(Mg, Hf) co-doped layered hexagonal AlN with 8.33% Mg and 8.33% Hf on the cation sites, layers held flat, zero pressure, one Al40Mg4Hf4N48 SQS | r2SCAN+rVV10 | volume per cation site 20.48 Å³ | c/a ratio 1.262
a-HfO2 (6.7 OH/nm²), tetrakis(dimethylamido)molybdenum adsorbed, 1.19 nm² surface unit cell | ωB97M-V//r2SCAN+rVV10 (remark: not checked against measurements; a structure isn't fully relaxed; one patch of a glass that a learned potential made) | molecular adsorption energy (negative if bound) -1.67 eV
molecular O2 at an interstitial site in a-InGaZnO4 generated with a cooling rate of 270 K/ps, at a void-edge site hosting molecular O2 (S = 1) at q = 0, neither O coordinated to a metal, EF = EC, O2 gas reference | DD-PBE0 (remark: a learned potential made the glass; not checked against measurements, and a related check on crystals missed; without dispersion; one site in one model; includes a lasting rearrangement of the glass) | formation energy (charge -1) -0.67 eV | formation energy (charge -2) -1.98 eV
zinc-blende Ge0.5Si0.5, yttrium dopant on a germanium site (Y_Ge) | DD-RSH-CAM (remark: this method missed its lab check) | highest stable charge 1 e | lowest stable charge -1 e
H:InP(001)-2×2, reaction SiH4(g) + H* → SiH3* + H2(g) (exchange with a surface group; the molecule's H atom bonds to the surface group's H atom, and the rest of the molecule stays on the surface) at a surface P atom, 1 H/dimer, cell area 1.39 nm² | RPBE//r2SCAN+rVV10 (remark: not checked against measurements) | activation barrier (from the adsorbed state) 1.50 eV | transition-state energy (relative to the separated reactants) 1.71 eV | reverse barrier (from the adsorbed products) 1.26 eV | overall barrier (largest rise from any state to a later one, desorption included) 1.71 eV
the reaction AlBrI2* → AlI2* + Br* on Al-terminated γ-TiAl(110) | harmonic transition-state theory on optB88-vdW//rev-vdW-DF2 (remark: the same calculation in rev-vdW-DF2 missed its lab check on barriers) | log10 of the forward rate constant in s⁻¹ (200 °C) 11.8 | log10 of the forward rate constant in s⁻¹ (300 °C) 11.9 | log10 of the forward rate constant in s⁻¹ (400 °C) 12.0 | log10 of the backward rate constant in s⁻¹ (300 °C, per site at unit coverages) 11.8 | log10 of the reaction probability per collision from the gas (300 °C) 0.0
SiH2I2(ads) → SiHI2(ads) + H(ads) on Ni-terminated δ-Ni2Si(100) (axes b < a < c) | RPBE//rev-vdW-DF2 (remark: it probably has a faster way to split; the top lies below the separated reactants or products) | energy of the transition state relative to the gas-phase reactant -1.42 eV
the Σ13 (510)[001] symmetric tilt grain boundary in CsCl-type RhAl | DFT-r2SCAN | shortest Al-Al distance 2.60 Å | shortest Al-Rh distance 2.45 Å | shortest Rh-Rh distance 2.59 Å